We ran r²SCAN+rVV10 on NaGaSn7 in P-43m, #215 and found that its calculated density is 5.50 g/cc, its energy above the convex hull of competing phases is 22 meV per atom, its cohesion energy is 3.23 eV/atom and its density of states at the Fermi level is 0.02 per eV per atom. When the (101) surface of Ni3Te4 in C2/m (no spin) is calculated with r²SCAN+rVV10, the workfunction is 4.71 eV. When ScNbO3 in Pbca is calculated with r²SCAN, the E_form is -3.19 eV/atom. We ran r²SCAN on Ca9Sn3O in P4/mmm, #123 and found that its magnetization M is 0.00 Bohr magnetons per atom. When FeTa3O6F6 in R-3, #148 is calculated with r²SCAN+U+rVV10, the V/N is 13.6 A^3/atom. When Mn2FeAlO6 in R3, #146 is calculated with r²SCAN+U, the V/N is 9.8 A^3/atom. When LaInSe3 in P21/m is calculated with r²SCAN+rVV10, the E_form is -1.52 eV/atom. We ran HSE06 on La2CuTiO6 in C2/c, #15 and found that its magnetization M is 0.00 Bohr magnetons per atom. We ran r²SCAN on V2CS2 in R-3m and found that its E_form is -0.80 eV/atom. When Y2ZrGeTe6 in R-3m, #166 is calculated with r²SCAN+rVV10, the E_form is -1.08 eV/atom. We ran r²SCAN on Mg2VRh5B2 in P4/mbm, #127 and found that its calculated density is 8.31 g/cc, its energy above the convex hull of competing phases is 4 meV per atom, its cohesion energy is 5.35 eV/atom and its density of states at the Fermi level is 0.27 per eV per atom. When Na2SnOsO6 in R3, #146 is calculated with r²SCAN, the V/N is 12.9 A^3/atom.